Calculated properties

compound, symmetry, theory, result
orthorhombic ThLiKS3, Cmcm, r²SCAN+rVV10, elastic constant (C44) 6.4 GPa; elastic constant (C55) 31.6 GPa; elastic constant (C66) 18.3 GPa
Rb2PtO2, I4/mmm, r²SCAN shifted to the HSE06 gap, refractive index at long wavelengths 1.89; electronic permittivity 3.56; refractive index at 589 nm 1.96; birefringence at long wavelengths 0.391; birefringence at 589 nm 0.477; Abbe number 15